clean (010) face of orthorhombic NiSi (Pnma, shortest axis b), surface Ni atom (bonded to 4 Si, and to Cl of the adsorbate; 0.1 Å above the adsorbate-free surface's top heavy atom) beside intact adsorbed Si2Cl6, at a coverage of 0.89/nm²
functional: RPBE ΔSCF on r²SCAN+rVV10 geometries
remark: its lab check passed, but had no case like this; the thin slab distorts; the surface is metastable, as it has a lower form; its calibration, in a metal, may not carry over; at best metastable, as a reacted form is lower
Ni 2p3/2 core-level binding energy relative to EF (calibrated against one experimental peak): 852.83 eV

bare NiAl(110), surface Ni atom (bonded to 6 Al and 4 Ni, and to C of the adsorbate; level with the adsorbate-free surface's top heavy atom) beside intact adsorbed MgCp2, coverage 1.08 per nm²
functional: RPBE ΔSCF on r²SCAN+rVV10 geometries
remark: its lab check passed, but had no case like this; partly dissociated, with a bond stretched by over 18%
Ni 2p3/2 core-level binding energy relative to EF (calibrated against one experimental peak): 852.73 eV
Ni 2p3/2 binding energy shift relative to the substrate peak: -0.14 eV